Computed values

Crystal, Functional, Remark, log₁₀ of the forward rate constant kf (s⁻¹) at 200 °C, log₁₀ of the forward rate constant kf (s⁻¹) at 300 °C, log₁₀ of the forward rate constant kf (s⁻¹) at 400 °C, "log10 kb (s⁻¹ per site, unit coverages) at 300 °C", log10 of the probability of reaction per surface impingement from the gas at 300 °C
elementary step CH2NH* → CHNH* + H* on the N-terminated (10-11) surface of ε-phase TaN, harmonic transition-state theory on r2SCAN+rVV10//rev-vdW-DF2, the same calculation in rev-vdW-DF2 missed its lab check on barriers, 7.4, 8.3, 9.0, 1.6, 0.0